Computed values

Q: What does PBEsol + Landauer transport give for Co at the Σ9 (221)[1-10] symmetric tilt boundary in face-centred cubic Rh (taking the place of rhodium atoms, 1.15 solute atoms per square nanometre) (remark: the same calculation in r2SCAN missed its lab check on pure metals' clean boundaries; what a magnetic solute adds depends strongly on the functional; may not be converged)?
A: The spin-resolved specific resistance (spin up) is 0.807 fΩ m² and the specific resistance for spin-down electrons is 0.828 fΩ m².

Task: estimate the LDA + Landauer transport result for manganese at the Σ11 [1-10](113) symmetrical tilt grain boundary in body-centered cubic molybdenum (taking the place of molybdenum atoms, 3.04 solute atoms per square nanometre) (remark: the same calculation in r2SCAN missed its lab check on pure metals' clean boundaries; the functionals differ widely on the added resistance; what a magnetic solute adds depends strongly on the functional; the functionals differ on the solute's moment; may not be converged; its magnetic state is unsure).
Answer: spin-resolved specific resistance (spin up) 1.70 fΩ m² and specific resistance for spin-down electrons 1.70 fΩ m²